DFT results

formula  symmetry  functional  average electron effective mass [m_e]
ZrCu2TeS2  C2/m, no. 12  r2SCAN  0.43
Ca3ZnP  Pnma  r2SCAN+rVV10  0.58
LiRhS2 (lithium rhodium sulfide)  P-3m1, no. 164  r2SCAN  0.63
K2Ti2S5 (potassium titanium sulfide)  C2/c, no. 15  r2SCAN  1.70
monoclinic potassium yttrium tungstate  -  r2SCAN  4.10
edenharterite (PbTlAs3S6)  -  r2SCAN  0.81
Cs2CuBr4  Pnma  r2SCAN+rVV10  25.00
Cs4NpPu3Se8 (cesium neptunium plutonium selenide)  R-3m, no. 166  r2SCAN+rVV10  13.00
Ca6N3H2Br  P-3m1, no. 164  r2SCAN  1.10
C14H22N2Sn  Cmcm, no. 63  r2SCAN+rVV10  1.20
AgNiRhF6  P42nm  r2SCAN+U  15.00
V2Tm2O7 pyrochlore  -  r2SCAN+U  0.60
Cs2TlLaO4  I-4  r2SCAN+rVV10  0.65
Y2TeO6  P2_12_12_1, no. 19  r2SCAN  0.64
Fr2InGaCl6 (francium indium gallium chloride)  Fm-3m, no. 225  r2SCAN+rVV10  0.36
Al2CdBr6Cl2  P-3, no. 147  r2SCAN+rVV10  0.54